Computed values

Crystal & Symmetry & System & Method & Remark & Result \\
\hline
Sn$_{4}$S$_{4}$Se$_{3}$Te & P3m1, No. 156 & neutral Va$_{Se}$ center (site 2 of 3), 36-atom cell & LDA & - & average DOS within approximately ±0.4 eV of the Fermi level 0.183 states/eV per atom \\
PtPdCo2Si2Ge2 & Pm & - & LAK & - & average DOS within approximately ±0.4 eV of the Fermi level 0.246 states/eV per atom \\
orthorhombic PtSi & Pnma, No. 62 & Ag$_{Pt}$ center, 25% Ag & PBEsol & - & average DOS within approximately ±0.4 eV of the Fermi level 0.312 states/eV per atom \\
Co2Pd2Ag5Sn3 & P3m1 & - & PBE & - & average DOS within approximately ±0.4 eV of the Fermi level 0.573 states/eV per atom; spin polarisation in the vicinity of the Fermi level -45.53 %; largest local spin magnetic moment μ$_{spin}$ 1.788 Bohr magnetons \\
9R Li & R$\bar{3}$m, No. 166 & Sc$_{Li}$ center (site 2 of 2), 1 in 48 & vdW-DF-cx & - & average DOS within approximately ±0.4 eV of the Fermi level 0.520 states/eV per atom \\
Zr8C3N5 & Cmm2 & - & PBE & - & average DOS within approximately ±0.4 eV of the Fermi level 0.265 states/eV per atom \\
TaWMo$_{2}$Se$_{8}$ & Pmm2, No. 25 & - & PBE & doubtful & average DOS within approximately ±0.4 eV of the Fermi level 0.273 states/eV per atom \\
W$_{4}$MoN$_{5}$ & P$\bar{6}$m2, No. 187 & neutral Va$_{Mo}$ center, 40-atom cell & AM05 & - & average DOS within approximately ±0.4 eV of the Fermi level 0.468 states/eV per atom \\
fcc La & - & neutral Va$_{La}$ center, 36-atom cell & r2SCAN & - & average DOS within approximately ±0.4 eV of the Fermi level 1.579 states/eV per atom \\
MgPt2In3 & R3m & - & PBEsol & - & average DOS within approximately ±0.4 eV of the Fermi level 0.380 states/eV per atom \\
fluorite-type CoSi2 & Fm-3m & neutral H interstitial, 24-atom cell & PBE & - & average DOS within approximately ±0.4 eV of the Fermi level 0.302 states/eV per atom \\
TaWSe$_{2}$Te$_{2}$ & P3m1, No. 156 & N$_{Se}$ center (next to 3 W), under +2% of biaxial strain in the (0001) plane, 12.5% N & rev-vdW-DF2 & - & average DOS within approximately ±0.4 eV of the Fermi level 0.446 states/eV per atom \\
face-centered cubic Zr & - & neutral O$_{i}$ center, 27-atom cell & PBEsol & - & average DOS within approximately ±0.4 eV of the Fermi level 1.303 states/eV per atom \\
SnGe$_{5}$ & C2/m, No. 12 & - & r2SCAN & - & average DOS within approximately ±0.4 eV of the Fermi level 0.045 states/eV per atom \\
Nb2Mo2CN3 & P3m1 & - & PBE & - & average DOS within approximately ±0.4 eV of the Fermi level 0.279 states/eV per atom \\
RbWN$_{2}$F & P4/mmm, No. 123 & C$_{N}$ center, 25% C & LDA & - & average DOS within approximately ±0.4 eV of the Fermi level 0.312 states/eV per atom \\
ZrN & P6$_{3}$/mmc, No. 194 & neutral Va$_{Zr}$ center, 36-atom cell & LDA & - & average DOS within approximately ±0.4 eV of the Fermi level 0.276 states/eV per atom \\
LiAg3 & Pm-3m & - & rev-vdW-DF2 & - & average DOS within approximately ±0.4 eV of the Fermi level 0.296 states/eV per atom \\
Nb2GaC MAX phase & P63/mmc & - & PBE & - & average DOS within approximately ±0.4 eV of the Fermi level 0.412 states/eV per atom \\
C15 ZrV$_{2}$ & Fd$\bar{3}$m, No. 227 & neutral H$_{i}$ center, 24-atom cell & rSCAN & doubtful & average DOS within approximately ±0.4 eV of the Fermi level 1.612 states/eV per atom \\
SnGeSi$_{4}$ & Cm, No. 8 & P$_{Si}$ center (site 3 of 8), 1 in 24 & r2SCAN & - & average DOS within approximately ±0.4 eV of the Fermi level 0.102 states/eV per atom \\
ZrRuSi & P-62m & - & PBE & doubtful & average DOS within approximately ±0.4 eV of the Fermi level 0.470 states/eV per atom \\
NbWTe4 & P-6m2 & neutral Nb interstitial, 24-atom cell & LDA & - & average DOS within approximately ±0.4 eV of the Fermi level 0.465 states/eV per atom \\
ThNi$_{2}$ & Fd$\bar{3}$m, No. 227 & - & r2SCAN & - & average DOS within approximately ±0.4 eV of the Fermi level 0.978 states/eV per atom \\
PbGeCSi & R3m, No. 160 & P$_{C}$ center, 14.3% P & AM05 & - & average DOS within approximately ±0.4 eV of the Fermi level 0.144 states/eV per atom \\
CeMo$_{2}$CSi$_{2}$ & Cmmm, No. 65 & La$_{Ce}$ center, under +1% of biaxial strain in the (110) plane (on the ordered crystal's own axes), 1 in 4 & PBEsol & - & average DOS within approximately ±0.4 eV of the Fermi level 0.864 states/eV per atom \\
Ga$_{2}$PSb & P3m1, No. 156 & Pb$_{Ga}$ center (next to 3 P and 1 Sb), 1 in 18 & r2SCAN & - & average DOS within approximately ±0.4 eV of the Fermi level 0.111 states/eV per atom \\
LaPt5 & P6/mmm & Ba substituting for La, 25% Ba & WC & - & average DOS within approximately ±0.4 eV of the Fermi level 0.679 states/eV per atom \\
HfSnSe$_{4}$ & P2/m, No. 10 & - & r2SCAN & - & average DOS within approximately ±0.4 eV of the Fermi level 0.163 states/eV per atom \\
TaSi$_{3}$C$_{4}$ & P3m1, No. 156 & N$_{C}$ center (site 2 of 8), 12.5% N & r2SCAN & - & average DOS within approximately ±0.4 eV of the Fermi level 0.184 states/eV per atom \\
InAl$_{5}$As$_{6}$ & P$\bar{3}$m1, No. 164 & - & PBEsol & - & average DOS within approximately ±0.4 eV of the Fermi level 0.304 states/eV per atom \\
Hf$_{2}$Ta$_{3}$C$_{5}$ & C2/m, No. 12 & neutral Va$_{Ta}$ center (site 2 of 2), 30-atom cell & PBE & - & average DOS within approximately ±0.4 eV of the Fermi level 0.234 states/eV per atom \\